## AbbA/CaaC/BccB/CbbC-stacked 4-layer GaS, site letters run upward through the stack, cations lowercase and anions uppercase
r2SCAN+rVV10 results
remark: not checked against measurements
CBM weight on layer 1 from the bottom: 10 %
CBM weight on layer 2 from the bottom: 28 %
CBM weight on layer 3 from the bottom: 44 %
CBM weight on layer 4 from the bottom: 18 %